Simulation summary

Hf3MoIr2 [Cmmm]
functional: LDA
density of states N(E) averaged over approximately E$_{F}$ ± 0.2 eV: 0.438 states/eV per atom

Mo6 Nb1 W1 [Amm2, #38]
functional: HSE06
remark: doubtful: it includes the strain energy of another functional's geometry
ΔE$_{f}$: -0.06 eV per atom

B1 Fe1 [Cmcm, #63], (001) plane strained biaxially by +1.2%
functional: HSE06
remark: doubtful: the cells may be in different spin or electronic states, so their differences needn't come from the stated change
magnetization M: 1.42 μB/atom
observed: unstrained B1 Fe1 (B1 Fe1 type, Pnma): saturation moment per atom = 0.56 μB (bulk magnetic measurements)

SnZrI6 [R-3]
functional: r2SCAN
remark: without LO-TO splitting
highest phonon wavenumber at q = 0 (without LO–TO splitting): 159 cm^-1

Be1 S1 Se1 Sn1 [P3m1, #156]
functional: WC
volume per atom: 23.6 Å^3/atom

Pd2B [Pnnm]
functional: HSEsol
lowest ω$_{opt}$(Γ) (< 0 if imaginary): 106.5 cm^-1

Cu1 Ir1 Mg4 [I422, #97]
functional: PBEsol
C$_{33}$: 134.4 GPa
C$_{44}$: 41.20 GPa
ħω_p (directional average): 2.592 eV
ħω_p,ab: 2.471 eV
c-axis Drude plasma frequency: 2.820 eV
ρ × λ (directional average): 38.15 10⁻¹⁶ Ω m²

Nb1 Ni2 [Cmcm, #63]
functional: r2SCAN
density of states N(E) averaged over approximately E$_{F}$ ± 0.2 eV: 0.548 states/eV per atom
ħω_p (directional average): 4.086 eV
ρ × λ (directional average): 12.85 10⁻¹⁶ Ω m²

Mg2 Se1 Te1 [I$\bar{4}$2d, #122], (100) plane strained biaxially by +1.5%
functional: r2SCAN
remark: without LO-TO splitting
highest phonon wavenumber at q = 0 (without LO–TO splitting): 305 cm^-1

Ba1 Ga1 Ge1 Zn2 [I$\bar{4}$m2, #119], with the lattice vectors of BaAu$_{2}$GaGe
functional: r2SCAN
density of states N(E) averaged over approximately E$_{F}$ ± 0.2 eV: 0.407 states/eV per atom
ħω_p (directional average): 4.284 eV
ħω_p,ab: 4.452 eV
c-axis Drude plasma frequency: 3.927 eV
ρ × λ (directional average): 18.14 10⁻¹⁶ Ω m²
ρ$_{0λ}$ within the basal plane: 16.73 10⁻¹⁶ Ω m²

CsCaN3O6 [R3]
functional: r2SCAN-L
volume per atom: 15.2 Å^3/atom

Sc2 Se1 [P$\bar{3}$m1, #164]
functional: LDA
density of states N(E) averaged over approximately E$_{F}$ ± 0.2 eV: 1.260 states/eV per atom
mean Fermi speed: 1.819 10⁵ m/s

Cd3 Mg2 Se1 Te4 [I$\bar{4}$m2, #119], pressure: 1 GPa
functional: HSE06
calculated E$_{g}$^dir: 1.984 eV

Pd7 Ti1 [I4/mmm, #139], (100) plane strained biaxially by +2.4%
functional: EAM (force field)
energy relative to the unstrained structure: 4.867 meV atom⁻¹
mean in-plane stress (negative in compression): 1.885 GPa

As2 Ba1 Sr1 [P$\bar{6}$m2, #187]
functional: r2SCAN
m$_{e}$*: 0.21 m₀

La1 Sn2 [I4$_{1}$/amd, #141]
functional: LDA
remark: without LO-TO splitting
highest phonon wavenumber at q = 0 (without LO–TO splitting): 175 cm^-1

Ti4InC2S [P-6m2]
functional: LDA
density of states N(E) averaged over approximately E$_{F}$ ± 0.2 eV: 0.292 states/eV per atom

Al2 Ga3 N6 Sc1 [P$\bar{4}$m2, #115]
functional: PBEsol
polycrystalline shear modulus in the Voigt-Reuss-Hill approximation: 78.39 GPa
modulus of elasticity (Hill average): 205.8 GPa
C$_{11}$: 347.5 GPa
C$_{12}$: 56.29 GPa
C$_{13}$: 146.5 GPa

Pb1 Si3 [Fmm2, #42], with the lattice vectors of SnSi$_{3}$
functional: PBEsol
density of states N(E) averaged over approximately E$_{F}$ ± 0.2 eV: 0.068 states/eV per atom

Cu2 Na1 Te2 Tl1 [P$\bar{3}$m1, #164]
functional: WC
volume per atom: 25.1 Å^3/atom

Ba2 Cl1 O3 Sc1 [P4/nmm, #129]
functional: r2SCAN
remark: without LO-TO splitting
highest phonon wavenumber at q = 0 (without LO–TO splitting): 623 cm^-1

La5LuIn2N2 [I4/mmm]
functional: SevenNet-0 (machine-learned potential)
ΔE$_{f}$: -0.93 eV per atom

Ag1 Ba2 Br6 Na1 [R3, #146]
functional: r2SCAN
volume per atom: 34.8 Å^3/atom

Cd2 Sn1 Te4 Tl2 [C2/m, #12]
functional: r2SCAN
hole conductivity effective mass (directional harmonic mean): 0.314 m₀